Computed values

Formula & Symmetry & Case & experiment & Theory & Result \\
\hline
orthorhombic monocalcium aluminate & Cmcm, No. 63 & - & CaAl2O4 (P21/c): refractive index 1.643 (at 589 nm) & PBEsol & minimum optical phonon frequency ω$_{min}$ at the Γ point (imaginary modes negative) 122.3 cm⁻¹; direction-averaged optical dielectric constant 3.630; mean long-wavelength refractive index 1.905 \\
trigonal HfZrTi$_{2}$S$_{8}$ & P3m1, No. 156 & -1% uniaxial strain along [11-20] & - & MACE-MPA-0+D3(BJ) (machine-learned potential) & minimum optical phonon frequency ω$_{min}$ at the Γ point (imaginary modes negative) 18.48 cm⁻¹ \\